Calculated properties

Formula	Symmetry	Theory	Remark	Result	measured
Na2LiInF6	P2_1/c	r2SCAN shifted to the HSE06 gap	-	direct optical absorption onset E_onset at 1 μm⁻¹ 7.84 eV; theoretical absorption threshold measured from the band-gap energy 0.16 eV; direct optical absorption onset E_onset at 10 μm⁻¹ 8.12 eV; coefficient of direct absorption for 589 nm light 0.00 per μm; ideal solar cell efficiency η (thickness L = 0.5 μm, direct absorption) 0.0 %	-
Tl2SrTa2O7	C2/m	r2SCAN+rVV10	-	first-neighbor distance r(Ta–O) 1.87 Å; first-neighbor distance r(Tl–O) 2.62 Å; first-neighbor distance r(Sr–O) 2.73 Å	-
Cs2As3	Fmmm	r2SCAN+rVV10	-	formation energy from the elements -0.59 eV per atom	-
BaPd2InGa	P4/nmm	DFT (r2SCAN)	-	spectral width of the hyperbolic regime 0.00 eV; average imaginary part of the interband relative permittivity (800–2500 nm) 41	-
La8SbAs3Te4	R-3m	r2SCAN+rVV10	-	density of states at the Fermi level 0.42 per eV per atom	-
LaCo6Ge6	P6/mmm	DFT (r2SCAN)	-	L* value 76; CIE 1976 a* coordinate 0.00; b* value 4; C*_ab 4	-
BaAu3Ga	I4mm	DFT (r2SCAN)	-	n(Ga 4p) per atom summed over filled states 2.6; Ga 4p-band center vs. E_F (occupied states) -3.18 eV	-
Hf4RhAu	P4/mmm	DFT (r2SCAN)	metallic, and in good metals electrons carry most of the heat	carrier thermal conductivity at room temperature according to the Wiedemann–Franz law 30 W m-1 K-1; B/G ratio 2.36; longitudinal acoustic velocity 4.03 km/s; transverse elastic wave velocity v_t 2.10 km/s; Debye sound velocity v_D 2.35 km/s; Debye temperature 260 K; amorphous limit of the lattice thermal conductivity 0.63 W m-1 K-1	-
C4H7N3O2S	P2/c	r2SCAN+rVV10	-	n(N 2p) per atom summed over filled states 3.9; DOS-weighted average of E − E_VBM over occupied N 2p states -7.05 eV; n(S 3p) per atom summed over filled states 4.4; DOS-weighted average of E − E_VBM over occupied S 3p states -1.44 eV	-
WOF4	I4	r2SCAN+rVV10	-	G 18.0 GPa; tensile modulus 43.3 GPa; Poisson ratio (ν) 0.20; calculated density 5.80 g/cc; bulk modulus (K) 19.9 GPa; A^U 2.7	WOF4 (monoclinic, C2/m): density 5.07 g/cm³ (298 K)
Na3Zn2PdO6	C2/m	DFT (r2SCAN)	-	formation energy from the elements -1.35 eV per atom	-
YIrSb	P-62m	DFT (r2SCAN)	-	first-neighbor distance r(Ir–Sb) 2.75 Å; first-neighbor distance r(Y–Ir) 2.95 Å	-
BiGaCrO6	P4_2nm	DFT (r2SCAN)	-	mean atoms-in-molecules (AIM) basin volume for Bi 12.5 Å³; mean atoms-in-molecules (AIM) basin volume for Ga 7.0 Å³; mean atoms-in-molecules (AIM) basin volume for Cr 6.8 Å³; mean atoms-in-molecules (AIM) basin volume for O 12.0 Å³	-
Gd2FeSbO7	Imma	r2SCAN+U	-	n(Sb 5s) per atom summed over filled states 0.7; DOS-weighted average of E − E_VBM over occupied Sb 5s states -8.67 eV; n(Sb 5p) per atom summed over filled states 1.0; DOS-weighted average of E − E_VBM over occupied Sb 5p states -5.48 eV; n(O 2p) per atom summed over filled states 5.0; DOS-weighted average of E − E_VBM over occupied O 2p states -3.03 eV	-
NH4CsCl2	I4_1/amd	r2SCAN shifted to the HSE06 gap	-	refractive index at 589 nm (E ⊥ c) 1.58; refractive index along the c axis at 589 nm 1.56	-
ScNiAuZn	F-43m	DFT (r2SCAN)	-	unscreened free-electron (Drude) plasma energy 6.07 eV; first (lowest) plasmon energy 13.55 eV; −ε′/ε″ (633 nm) 0.56; total solar absorptance of an opaque surface 33 %; T_vis of a 10 nm film 38 %; average imaginary part of the interband relative permittivity (800–2500 nm) 37	-